Computed values

Task: estimate the HSE result for In5AlP4Sb2 (P1).
Answer: calculated widest gap near the Fermi level 0.482 eV and calculated gap between filled and empty levels 0.482 eV

Task: estimate the HSE result for Cd-site Al (site 2 of 3) in Cd₃PCl₃ (Pm) (1 in every 12 substituted).
Answer: calculated widest gap near the Fermi level 1.994 eV and calculated gap between filled and empty levels 0.000 eV
When undoped Cd3PCl3 (phase not stated) is measured, the optical gap is 2.7 eV (UV-visible absorption).

Q: What does HSE give for Ni substituting for Cu in CuAlTe2 (I-42d) (1 in 8) (remark: doubtful)?
A: The calculated widest gap near the Fermi level is 2.019 eV and the calculated gap between filled and empty levels is 2.019 eV.
Experimentally, undoped CuAlTe2 (I-42d) has a band gap of 2.06 eV (approximate).

Task: estimate the evGW0@r2SCAN result for AuKTe₂ (P4/mbm).
Answer: calculated widest gap near the Fermi level 1.850 eV and calculated gap between filled and empty levels 1.850 eV

Q: What does LDA give for a neutral missing Sc atom (site 1 of 2) in Al₃GaSc₂N₆ (P3m1) (48 atoms/cell)?
A: The calculated widest gap near the Fermi level is 1.103 eV and the calculated gap between filled and empty levels is 0.000 eV.

Task: estimate the HISS result for a neutral Se vacancy (site 5 of 7) in Cd7HgSe7Te (Cm) (32-atom cell).
Answer: calculated widest gap near the Fermi level 1.672 eV and calculated gap between filled and empty levels 1.672 eV

Task: estimate the r2SCANh result for Tl-site Pb in TlNaO (Pmmn) (1 in every 8 substituted).
Answer: calculated widest gap near the Fermi level 0.840 eV, calculated gap between filled and empty levels 0.212 eV, net spin moment of the cell 1 μB and largest spin moment on one atom 0.061 μB

Q: What does HSE give for Cd-site Ag (next to 1 S and 3 Se) in HgCd₅S₂Se₄ (P3) (1 in every 15 substituted)?
A: The calculated widest gap near the Fermi level is 1.017 eV, the calculated gap between filled and empty levels is 0.000 eV and the largest spin moment on one atom is 0.149 μB.